## TaNbCN (P63mc), neutral N vacancy, 32-atom cell, from the pure elements
GGA-PBEsol results
E$_{form}$: 2.66 eV